BiIn2Te3 (Immm), interstitial Ga
functional: r2SCAN+rVV10
binding energy of a single interstitial Ga atom: -1.05 eV
V(host + one Ga atom) − V(host): 36.8 Å³
change in total magnetization of the cell upon insertion of one Ga atom: 0.00 μ_B